First-principles data

Task: estimate the r2SCAN+rVV10 result for Zn₂SrRb₂Se₄ in C2/m.
Answer: E_f -1.39 eV per atom